Simulation summary

r²SCAN gives CsRbCd2SbBi (space group Pma2) (2 + 2 superlattice) a mean distance from Cs to its 9 nearest neighbours of 3.919 Å.